We ran r2SCAN on the AlAu4Ti3(100) surface [I4/mmm] (4.4 Å thin film) and found that its electron work function is 4.44 eV. When the BaPt2GeBi(100) surface [P21/m] (4.8 Å thin film) is calculated with r2SCAN, the electron work function is 3.00 eV.